Calculated properties

| Compound | Space group | System | Theory | Result |
|---|---|---|---|---|
| γ-lithium thiophosphate | - | I_S (site 2 of 3), site fraction 1/16 | rMS-RPBEl | net spin moment of the cell 1 μB; largest spin moment on one atom 0.261 μB |
| TiZn3 | #194 | (0001)-oriented surface, thickness t = 6.4 Å | r²SCAN | mean distance to the nearest neighbour 2.657 Å; distance between the film's outermost nuclei 4.406 Å; shortest distance between two atoms 2.612 Å |